DFT results

| Crystal | Space group | Method | Theoretical band gap [eV] |
|---|---|---|---|
| SrPb3Ti4O12 | I4mm | hybrid DFT (HSE06) | 3.2 |